## monoclinic Cu₃AuZn (C2/c)
BEEF-vdW results
electronic DOS in a window of about ±0.2 eV centered on the Fermi energy: 0.277 states/eV per atom

## trigonal MgSb₄Te₇ (P3̄m1)
r2SCAN+rVV10 results
volume per atom: 31.9 A^3/atom

## UNiBi2 (P4/nmm)
PET-OMat-S (machine-learned potential) results
remark: not the ground state; without LO-TO splitting
highest optical phonon frequency at Γ: 148 1/cm

## In4HgSe3 (P2/c)
PET-MAD-S 1.6 (machine-learned potential) results
isotropic shear modulus μ (Hill approximation): 17.11 GPa
VRH-averaged elastic modulus E: 45.06 GPa
Poisson's ratio (Voigt–Reuss–Hill average): 0.317
polycrystalline longitudinal elastic wave velocity v_l: 2.976 km/s
transverse sound velocity v_t of the polycrystalline aggregate: 1.541 km/s
elastic Debye temperature θ_D: 173.7 K

## hexagonal CaTl₂As₂ (P6₃/mmc)
GGA-PBEsol results
second-order elastic constant C33: 75.47 GPa
second-order elastic constant C44: 18.98 GPa
Poisson's ratio (Voigt–Reuss–Hill average): 0.275
polycrystalline longitudinal elastic wave velocity v_l: 3.212 km/s
transverse sound velocity v_t of the polycrystalline aggregate: 1.791 km/s
elastic Debye temperature θ_D: 195.9 K

## orthorhombic Mo₂Co₃Al (Cmmm), at 6 GPa
vdW-DF-cx results
electronic DOS in a window of about ±0.2 eV centered on the Fermi energy: 0.777 states/eV per atom

## trigonal RbLiCrO₄ (P31c)
HSE results
E_form: -1.89 eV per atom

## cubic Xe (Im3̄m), at 0.5 GPa
HISS results
absorption edge at α = 10 μm⁻¹: 8.546 eV
power reflection coefficient at 589 nm: 4.820 %
n at 589 nm: 1.563
absorption index k at 589 nm: 0.000
n at 193 nm: 1.748
absorption index k at 193 nm: 0.000
lab value: Xe (solid, Fm-3m) at ambient pressure: refractive index = 1.49 (at 488 nm, 60 K)

## trigonal CaSbAsO₆ (P3̄1m)
GW (G0W0 from r2SCAN) results
calculated VBM–CBM gap: 5.51 eV

## CdI2, sheet
LDA results
CBM depth below vacuum: 4.01 eV

## antiperovskite Sr3SnO (Pm-3m), -1% biaxial strain in the (001) plane
TPSS results
volume per atom: 27.2 A^3/atom

## monoclinic ZrNbSe₃Te (Pm), -1.5% biaxial strain in the (001) plane
r²SCAN results
calculated VBM–CBM gap: 0.00 eV

## tetragonal Ni₁₂AlP₃ (P4/mmm), at 12 GPa
MACE-MPA-0 (machine-learned potential) results
volume per atom: 10.3 A^3/atom

## tetragonal FrRb₂VTe₄ (I4̄2m), on the lattice of FrRb2TaTe4
DSH results
calculated VBM–CBM gap: 2.56 eV

## NbCr3CN3 (P3m1)
HSE results
calculated VBM–CBM gap: 0.00 eV

## monoclinic C₁₄H₈S₂ (P2₁/c), at 4 GPa
rVV10 results
calculated E_g (direct): 2.035 eV

## HfPtSSe3 (Pm)
LAK results
hole effective mass (harmonic mean over directions): 0.624 m_0

## rhombohedral Ba₂Pd₆GaAs (R3̄m), -1.5% uniaxial strain along [0001]
MACE-MPA-0 (machine-learned potential) results
volume per atom: 22.6 A^3/atom

## Ga3AlPAs3 (P3m1)
GW (G0W0 from PBEsol) results
calculated VBM–CBM gap: 1.61 eV

## hexagonal Sr₂LiZn₂Sb₃ (P6₃/mmc), at 0.5 GPa
PET-OMat-S (machine-learned potential) results
volume per atom: 27.7 A^3/atom

## Cu2GaScS4 (I-4)
MACE-MPA-0 (machine-learned potential) results
bulk modulus K: 68 GPa

## trigonal Cd₂Zn₄S₅Se (P3m1)
WC results
remark: doubtful: it includes the strain energy of another functional's geometry
E_form: -0.66 eV per atom

## W3MoO12 (I4mm), +1.2% uniaxial strain along [100]
evGW0@r2SCAN results
remark: doubtful
absorption index k at 589 nm: 0.068

## cubic NbIrSi (F4̄3m)
r²SCAN results
Poisson's ratio (Voigt–Reuss–Hill average): 0.314
polycrystalline longitudinal elastic wave velocity v_l: 5.823 km/s
transverse sound velocity v_t of the polycrystalline aggregate: 3.030 km/s
elastic Debye temperature θ_D: 390.5 K